First-principles data

compound  case  functional  remark  length of the O–Si bond [angstrom]  d(O–Hf_ads) [angstrom]
(101) surface of α-cristobalite SiO$_2$ with a single-silanol density of 4.9 nm⁻²  surface O atom (bonded to Si, and to Hf of the adsorbate; 0.3 Å below the adsorbate-free surface's top heavy atom) beside the adsorbed product of the step O-Hf(OMe)3* → O-HfH(OMe)2* + H2C=O (earlier: Hf(OMe)4 monomer binds at O-H and loses OMe as MeOH), coverage 0.61 per nm²  r2SCAN+rVV10  the product may have lower forms  1.61  1.94